Within r2SCAN, NbTaTi2Si4 in #47 is found to have a unit cell dimension a of 3.564 angstrom, a b of 4.512 angstrom and a c lattice constant of 7.513 angstrom.
Hf2CoAuSn2 in #160 was studied in PBEsol, where its unit cell dimension a equals 4.389 angstrom and its c lattice constant equals 21.49 angstrom.